{"compound": "cubic Y₃Th₁₂P₁₆", "space_group": "Im3̄m", "method": "r²SCAN", "transparency bandwidth above the lowest plasmon energy [eV]": 0.00, "hyperbolic bandwidth [eV]": 0.00, "C*": 2, "L*": 61, "color coordinate a*": 0.00, "colour coordinate b*": -2}